When AlGa2Mn3 (Cmmm) (shear strain of +4.5% between the [010] and [001] directions) is calculated with r²SCAN+rVV10, the magnetic moment is 1.4 μB/atom.
We ran DFT (r2SCAN) on Mn4Fe2SiGe5 (Immm) and found that its magnetic moment is 1.0 μB/atom.
When FeTlB2O6 (R-3) (constrained to the InFeB2O6 lattice) is calculated with PBEsol+SOC, the magnetic moment is 0.5 μB/atom.
When ZrGd3O (P-4m2) (uniaxially strained by -1.5% along [001]) is calculated with r²SCAN+SOC, the magnetic moment is 0.0 μB/atom.
When MnNa3H6 (R-3) ((11-20) plane strained biaxially by -1.2%) is calculated with hybrid DFT (HSE06), the magnetic moment is 0.2 μB/atom.
When PtCo4Pd (P2/m) (on the lattice of MnCo4Pd) is calculated with PBEsol+SOC, the magnetic moment is 1.2 μB/atom.
We ran DFT (r2SCAN) on CrFe2GaC (P4/mmm) and found that its magnetic moment is 1.3 μB/atom.
We ran LAK on WMnBaO6 (P312) (uniaxially strained by +2% along [11-20]) and found that its magnetic moment is 0.3 μB/atom.
We ran WC on AuMn (P4/mmm) and found that its magnetic moment is 0.0 μB/atom.
We ran LDA (VWN) on MoMn2Al (Fm-3m) (-4.5% biaxial strain in the (001) plane) and found that its magnetic moment is 0.4 μB/atom.
When ZnNiCoMn (F-43m) is calculated with WC, the magnetic moment is 1.0 μB/atom.
When CaMo2O4 (I41/amd) (+2.4% uniaxial strain along [100]) is calculated with DFT (PBEsol), the magnetic moment is 0.0 μB/atom.
We ran hybrid DFT (HSE06) on Gd3ScO (Pm-3m) (+2.4% biaxial strain in the (001) plane, other dimensions held) (remark: not the ground state) and found that its magnetic moment is 5.0 μB/atom.
We ran DFT (PBEsol) on AgTiF6 (P-1) ((001) plane strained biaxially by +1%) and found that its magnetic moment is 0.1 μB/atom.
When SnPt2Co (P4/mmm) is calculated with hybrid DFT (HSE06) (remark: not the ground state; doubtful: the run may have ended in a false, metastable or unconverged electronic or spin state), the magnetic moment is 0.5 μB/atom.
When CrHf2N (R-3m) is calculated with DFT (r2SCAN), the magnetic moment is 1.0 μB/atom.